Calculated properties

| Formula | Space group | Method | Remark | Result |
|---|---|---|---|---|
| Mg3Hf2Zr2 | Cmmm | r²SCAN | - | average net Bader charge per Mg atom 0.14 e; average net Bader charge per Hf atom -0.16 e; average net Bader charge per Zr atom 0.01 e |
| ordered Na0.6Li0.4I0.6Br0.4 | I4/mmm | r²SCAN+rVV10 | - | per-atom electron population of the occupied I(5p) states 5.7; normalized first moment of the occupied I 5p projected density of states about the VBM -0.76 eV; per-atom electron population of the occupied Br(4p) states 5.7; normalized first moment of the occupied Br 4p projected density of states about the VBM -2.76 eV |
| La2RuZnC | P4/mmm | r²SCAN | - | elastic constant C11 170 GPa; elastic constant C12 33.5 GPa; elastic constant C13 36.1 GPa; elastic constant C33 326 GPa; elastic constant C44 25.5 GPa; elastic constant C66 20.6 GPa |
| Mn2O4Tl | C2/c | r²SCAN+U | - | average atomic basin volume of thallium from Bader analysis 19.5 Å^3; average atomic basin volume of manganese from Bader analysis 8.8 Å^3; average atomic basin volume of oxygen from Bader analysis 13.0 Å^3 |
| CaZnGa3 | I4mm | r²SCAN | - | volume-specific absorption cross-section σ_abs/V of a small sphere in H₂O (400–700 nm) 9.9 μm²/μm³; volume-specific absorption cross-section σ_abs/V of a small sphere in H₂O (700–1350 nm) 4.5 μm²/μm³ |
| ZnB12H12 | P-1 | r²SCAN+rVV10 | - | formation energy from the elements -0.17 eV/atom |
| Al7AuBa2 | P-4m2 | r²SCAN | - | average net Bader charge per Ba atom 1.16 e; average net Bader charge per Au atom -1.89 e; average net Bader charge per Al atom -0.06 e |
| MgRh4Zn2Sn | P4/mmm | r²SCAN | - | plasma energy 5.59 eV; root-mean-square Fermi velocity 7.64 ×10⁵ m/s; λ × ρ0 12.8 ×10⁻¹⁶ Ω m²; lowest Drude plasma frequency 5.29 eV; Drude plasma energy (maximum over directions) 5.73 eV; figure of merit ρλ along the optimal transport axis 12.1 ×10⁻¹⁶ Ω m² |
| CuLuSSe | P3m1 | HSE | - | calculated band gap 2.27 eV |
| Cs2BeGeSe4 | Fddd | r²SCAN+rVV10 | - | normalized first moment of the occupied Se 4p projected density of states about the VBM -1.72 eV |
| Cs4F10Zn3 | Cmce | r²SCAN | - | c-axis hole effective mass 23 m₀; a-axis hole effective mass 41 m₀ |
| HfS2Se4Ta2 | Pm | r²SCAN+rVV10 | - | total DOS at the Fermi energy calculated with SOC 0.23 per eV per atom |
| NaMnGe2O6 | C2/c | r²SCAN+U | - | net magnetic moment μ 0.40 μB/atom |
| PdPtZr | Cmcm | r²SCAN | metallic, and in good metals electrons carry most of the heat | bulk modulus divided by modulus of rigidity 3.77; longitudinal sound velocity 4.47 km s⁻¹; transverse wave speed cT 1.98 km s⁻¹; average sound velocity 2.24 km s⁻¹; TD 257 K; theoretical minimum κL 0.70 W/mK |
| ordered Hf0.5Ti0.5Se2 | C2/m | r²SCAN+rVV10 | - | per-atom electron population of the occupied Hf(5d) states 2.7; per-atom electron population of the occupied Ti(3d) states 2.6; normalized first moment of the occupied Ti 3d projected density of states about the VBM -3.00 eV; per-atom electron population of the occupied Se(4p) states 4.5; normalized first moment of the occupied Se 4p projected density of states about the VBM -2.93 eV |
| AuCa2Sn3 | Fmmm | r²SCAN | - | average net Bader charge per Ca atom 1.43 e; average net Bader charge per Au atom -1.16 e; average net Bader charge per Sn atom -0.57 e |